Computed values

| Crystal | System | Theory | Remark | ¹¹⁹Sn isotropic hyperfine parameter [MHz] | Anisotropic part (A∥ − a)/2 of the ¹¹⁹Sn hyperfine interaction [MHz] |
|---|---|---|---|---|---|
| cassiterite (tin(IV) oxide) | Rh replacing Sn, charge +1, spin 1, about D2h symmetry, nucleus: Sn with 6 O at 2.05 to 2.13 Å, 3.73 Å from the atom with the most spin, mean of 4 alike | r2SCAN on HSE06 geometries | the isotropic part lacks core polarization | 19.6 | 0.48 |